Simulation summary

## orthorhombic ZrAs2 (space group Pnma)
r2SCAN results
formation energy from the elements: -0.96 eV atom⁻¹

## monoclinic LiV2Mo2O8(AsO4) (space group P21/c)
r2SCAN+rVV10 results
formation energy from the elements: -2.17 eV atom⁻¹

## trigonal ZrO2 (space group P-3m1)
r2SCAN+rVV10 results
formation energy from the elements: -3.49 eV atom⁻¹
experiment: ZrO2 (phase not stated): formation enthalpy = -3.794 eV/atom

## tetragonal BiFeCl4 (space group P4/nnc)
r2SCANh results
computed direct band gap: 2.53 eV
computed E_gap with SO coupling: 2.26 eV
mass density: 3.87 g/cc
energy above the convex hull of competing phases: 38 meV atom⁻¹

## hexagonal ordered Ba1.5Sr0.5GaSbO6 (space group P63mc)
evGW0 from r2SCAN results
Eg^dir (evGW₀): 4.04 eV

## rhombohedral SrEr2Te4 (space group R-3m)
r2SCAN+rVV10 results
mass density: 6.42 g/cc
energy above the convex hull of competing phases: 71 meV atom⁻¹

## rhombohedral SrCdO2 (space group R-3m)
r2SCAN results
mass density: 4.80 g/cc
energy above the convex hull of competing phases: 174 meV atom⁻¹
cohesive energy: 4.09 eV atom⁻¹

## hexagonal VAl12 (space group P63/m)
r2SCAN results
net spin moment: 0.18 μB per atom

## monoclinic WSb2O6 (space group P21/c)
r2SCAN results
static relative permittivity: 38.7

## trigonal In2Al2C (space group P-3m1)
r2SCAN results
mass density: 5.54 g/cc
cohesive energy: 3.87 eV atom⁻¹
DOS at EF: 0.292 per eV per atom

## cubic W3Ni2N(111) surface (space group P4132), NSP calculation
r2SCAN results
surface energy per unit area: 3.09 J m⁻²

## SmAgTe2 (space group P21/c), neutral Te vacancy, Te-rich
r2SCAN+rVV10 results
energy of formation: 1.93 eV

## orthorhombic ordered Hf0.5Zr1.5Pd (space group Fmm2)
r2SCAN results
rigidity modulus: 29 GPa
Young's modulus E: 81 GPa

## Ba2Nb2O5N (space group P4/mmm)
PBEsol results
computed band gap: 0.00 eV

## tetragonal Cr5B4 (space group P42/mmc)
r2SCAN results
compression modulus: 235 GPa

## monoclinic Ba2TiO4
DD-RSH-CAM with spin-orbit coupling results
computed DD-RSH-CAM direct–fundamental gap difference Eg,dir − Eg: 0.13 eV

## rhombohedral La5Th3Ge6(11-20) surface (space group R3)
r2SCAN results
surface energy per unit area: 1.07 J m⁻²

## orthorhombic ordered Ge0.7Si0.3O2 (space group Cmmm)
HSE06 results
computed direct band gap: 4.60 eV

## rhombohedral CsLuSc4Zr2N8 (space group R-3m)
r2SCAN results
formation energy from the elements: -1.86 eV atom⁻¹

## cubic Laves phase TiCr2(211) surface, NSP calculation
r2SCAN results
WF: 3.94 eV

## tetragonal SnF2 (space group I4mm)
r2SCAN results
computed direct band gap: 3.87 eV

## antiperovskite La3AlN
PBEsol results
computed band gap: 0.00 eV

## monoclinic Nb7S12F (space group Cm)
r2SCAN+rVV10 results
V/N: 20.6 Å3/atom

## tetragonal PrOI (space group P4/nmm)
r2SCAN results
mass density: 5.79 g/cc
energy above the convex hull of competing phases: -154 meV atom⁻¹

## cubic ReMn3Co8Ge4 (space group Pm-3m)
r2SCAN results
mass density: 9.76 g/cc
energy above the convex hull of competing phases: 41 meV atom⁻¹
cohesive energy: 4.56 eV atom⁻¹
DOS at EF: 0.35 per eV per atom

## tetragonal Ac5RuS4(001) surface (space group I4/m)
r2SCAN results
remark: on (001), next to Ac and Ru
energy barrier for N2 dissociation from the molecularly adsorbed state (r²SCAN): 1.25 eV
r2SCAN saddle-point energy for N2 dissociation: -0.29 eV
final-state energy for N2 dissociation onto adjacent sites (r2SCAN): -1.83 eV

## Ta2V2Sn2C3 (space group C2/m)
r2SCAN results
net spin moment: 0.00 μB per atom

## Y6WMo5O18 (space group P21)
r2SCAN+U results
mass density: 6.64 g/cc

## Nb7Mo4ReO32 (space group P1)
HSE06 results
formation energy from the elements: -2.32 eV atom⁻¹

## trigonal Ba2Ir (space group P-3m1)
r2SCAN+rVV10 results
mass density: 6.10 g/cc
energy above the convex hull of competing phases: 148 meV atom⁻¹
cohesive energy: 4.10 eV atom⁻¹
DOS at EF: 0.74 per eV per atom

## Ca3CdO4 (space group I4/mmm), (100) surface
r2SCAN results
surface energy per unit area: 0.77 J m⁻²

## cubic La3BiO(211) surface (space group Pm-3m)
r2SCAN+rVV10 results
WF: 3.02 eV